First-principles data

According to r2SCAN meta-GGA, a beta′-TaRu(1 1 2) slab has a surface energy of 2.5 J/m2. According to r2SCAN meta-GGA, the (100) surface of rock-salt GaN (Fm-3m) has a surface energy of 1.1 J/m2. At the r2SCAN meta-GGA level, a Nb<sub>2</sub>IrAl<sub>3</sub>(20-21) slab (P6<sub>3</sub>/mmc, No. 194) shows a surface energy of 2.2 J/m2. At the r2SCAN meta-GGA level, a BaLa<sub>2</sub>Ta<sub>2</sub>N<sub>6</sub>(0 0 1) slab (I4/mmm, No. 139) shows a surface energy of 0.9 J/m2.